We ran r2SCAN on SnGe5 (Cm) (remark: doubtful: the cell may not be fully relaxed) and found that its longest distance from Ge to its first shell of neighbours is 2.632 Å.
When Sn2Si4C5Ge (Pmm2) (at 15 GPa) is calculated with r2SCAN, the longest distance from Ge to its first shell of neighbours is 2.397 Å and the change in volume is -8.255 %.